## aqueous [Ru(C5H7O2)2(H2O)2]⁺ ion, octahedral, doublet, ligand bound by 4 carbonyl O; ligand, in any protonation state: acetylacetonate
ωB97M-V/SMD//B3LYP-D4 with no outer waters results
intrinsic atomic orbital partial charge on ruthenium: 1.33 e
mean intrinsic atomic orbital charge per acetylacetonate ligand: -0.36 e
IAO charge per coordinated H2O (avg.): 0.19 e
highest IAO charge on any H atom: 0.443 e
spin population ρs(Ru): 0.88